First-principles data

| compound | symmetry | case | theory | result |
|---|---|---|---|---|
| Bi3InSe6 (bismuth indium selenide) | Cm, No. 8 | silicon dopant on a bismuth site (site 2 of 3), 1 out of 9 | rVV10 | lattice constant a 7.189 Å; lattice constant b 4.162 Å; lattice constant c 19.31 Å; mean distance from the doped site to its 6 nearest neighbours 2.856 Å; change in volume per atom -1.292 % |
| CoPtCu3 | Cm | - | DFT-r2SCAN | volume 12.4 Å³/atom |